First-principles data

B2S2O9 [C2], scheme: MBD, parts: layers; HSE06+MBD (on r²SCAN+D4's structures); exfoliation energy from HSE06 with many-body dispersion: 10.5 meV/Å^2